First-principles data

According to DFT-r2SCAN, the (010) La2NiGaSi2 surface (Imm2, no. 44) (4.2-Å-thick slab) has a vacuum work function of 2.89 eV. According to optB86b-vdW, the (110) surface of ZrAu2 (I4/mmm) (12.5 Å film) has a vacuum work function of 4.57 eV. At the DFT-r2SCAN level, the (10-10) TiCoAl surface (P-62m, no. 189) (19.9-Å-thick slab) (remark: doubtful: the cells may differ in a second way, such as a distortion that only some of them made, so their differences needn't come from the stated change) shows a vacuum work function of 4.40 eV. According to DFT-HSE06, the (010) NiCuAl surface (Cmcm, no. 63) (5.9-Å-thick slab) has a vacuum work function of 4.58 eV. According to DFT-HSE06, the (110) Mg3La4Co2 surface (P2/m, no. 10) (6.6-Å-thick slab) has a vacuum work function of 2.69 eV. According to vdW-DF3-opt2, the (001) surface of BaIr4Si4 (I4/m) (8.2 Å film) has a vacuum work function of 4.56 eV. According to DFT-HSE06, the (110) surface of YPtPdIn (F-43m) (4.7 Å film) has a vacuum work function of 3.26 eV. According to r2SCAN+rVV10, the (100) surface of SrMgSn (Pnma) (16.2 Å film) has a vacuum work function of 4.24 eV. According to DFT-PBEsol, the (100) YMoO3 surface (Pnma, no. 62) (11.8-Å-thick slab) (remark: not the ground state; doubtful) has a vacuum work function of 3.69 eV. According to r2SCAN+D3(BJ), the (11-20) surface of Sc2N (P63mc) (8.0 Å film) has a vacuum work function of 3.10 eV. At the DFT-PBEsol level, the (110) Sc3RuPt2 surface (P4/mmm, no. 123) (7.0-Å-thick slab) shows a vacuum work function of 4.06 eV. According to DFT-PBEsol, the (110) Cu8Sb surface (I4/mmm, no. 139) (11.0-Å-thick slab) has a vacuum work function of 4.69 eV.